First-principles data

Formula	Symmetry	Theory	Enthalpy of formation [eV/atom]
BeCd$_4$SeTe$_4$	I$\bar{4}$m2	r2SCAN+rVV10+SOC	-0.50